Simulation summary

Cd2HgZnS4 (P3m1), +1.6% biaxial strain in the (0001) plane
functional: r²SCAN
lattice strain perpendicular to the (0001) planes: -1.340 %

rhombohedral CeGa3B3 (R3m, no. 160)
functional: GGA-PBEsol
heat of formation: 0.17 eV atom⁻¹

hexagonal SrNi5 (P6/mmm, no. 191), fixed LaNi5 cell
functional: GGA-PBE
density of states within about 0.2 eV of the Fermi energy: 1.177 states/eV per atom
DOS spin polarization near EF: -48.10 %
maximum local spin moment: 0.484 μ_B

Ge3C (P3m1)
functional: MACE-MPA-0 (machine-learned potential)
remark: without LO-TO splitting
highest-frequency Γ mode without LO–TO splitting: 571 cm⁻¹

cubic Cs2NaFeF6 (Fm-3m, no. 225)
functional: GGA-PBE
softest optical mode frequency at q = 0 (negative if unstable): 73.73 cm⁻¹

InSbSTe2 (R3m)
functional: DFT-LDA
remark: doubtful: the cell is unstable against strain in DFT
bulk modulus B0: 49 GPa

trigonal ordered In0.5Ga0.5As (P3m1, no. 156)
functional: HSE
calculated minimum direct band gap: 0.440 eV
measured: In0.5Ga0.5As (alloy, F-43m): band gap = 0.75 eV

rock-salt TiC (Fm-3m), at 12 GPa
functional: DFT-LDA
remark: without LO-TO splitting
highest-frequency Γ mode without LO–TO splitting: 592 cm⁻¹

tetragonal ordered Sn0.5Si0.5C (P-4m2, no. 115), -1.6% uniaxial deformation along [100]
functional: GGA-PBE
lattice parameter c: 4.791 Å
D_calc: 5.436 g/cc
average nearest-neighbor distance: 1.987 Å
shortest Si nearest-neighbour distance: 1.927 Å
distance from Si to its farthest first-shell neighbor: 1.942 Å
average lateral strain: 0.299 %

hexagonal Ru2Co3Al5 (P-6m2, no. 187)
functional: GGA-PBE
volume per atom: 13.7 Å^3/atom

LaYAl2O6 (R32)
functional: LAK
volume per atom: 10.7 Å^3/atom

CuPt-ordered In0.5Ga0.5Sb
functional: r2SCAN+D3(BJ)
remark: doubtful
Debye temperature derived from elastic moduli: 227.7 K

CdZnGe2O6 (R3)
functional: GGA-PBEsol
D_calc: 6.544 g/cc
average nearest-neighbor distance: 1.930 Å
cell length a: 5.064 Å
lattice parameter c: 14.36 Å
mean distance d_avg of the 6 nearest atoms from the Ge site: 1.917 Å

Nb3W2Mo (P3m1), -0.8% uniaxial strain along [11-20]
functional: LAK
density of states within about 0.2 eV of the Fermi energy: 0.693 states/eV per atom

orthorhombic Pb2TiSnO6 (Amm2, no. 38)
functional: LDA+U
calculated minimum direct band gap: 2.064 eV

trigonal TaWS4 (P-3m1, no. 164)
functional: optB88-vdW
volume per atom: 18.9 Å^3/atom

B2 ZrPd (Pm-3m)
functional: MACE-MPA-0 (machine-learned potential)
remark: doubtful: the cell is unstable against strain in DFT
Voigt–Reuss–Hill shear modulus: 12.53 GPa
Hill Young's modulus EH: 36.41 GPa
stiffness matrix element C11: 130.1 GPa
stiffness matrix element C12: 125.6 GPa
stiffness matrix element C44: 31.84 GPa
Hill-averaged Poisson ratio: 0.452

monoclinic Hf3MoTi2N6 (C2/m, no. 12)
functional: LAK
density of states within about 0.4 eV of the Fermi energy: 0.402 states/eV per atom

MoRhNi2 (P3m1)
functional: vdW-DF-cx
remark: doubtful: it includes the strain energy of another functional's geometry
heat of formation: 0.05 eV atom⁻¹

TiMo (Cmmm), +1% uniaxial strain along [010]
functional: SCAN
density of states within about 0.2 eV of the Fermi energy: 1.123 states/eV per atom
average electron speed at the Fermi level: 4.533 10⁵ m/s

Pb (Im-3m)
functional: PBEsol+D3(BJ)
density of states within about 0.2 eV of the Fermi energy: 0.552 states/eV per atom
average electron speed at the Fermi level: 14.08 10⁵ m/s

GaAlAs2 (P3m1), P3m1 order with 17% unlike pairs
functional: GFN1-xTB (tight binding)
total energy with respect to the P3m1 configuration with 33% unlike-atom pairs: 8.280 meV per atom

cubic MnPd2As (Fm-3m, no. 225)
functional: MS2
magnetization M: 1.09 Bohr magnetons per atom

monoclinic PdNiSi2 (P2_1/m, no. 11)
functional: DFT-LDA
density of states within about 0.2 eV of the Fermi energy: 0.310 states/eV per atom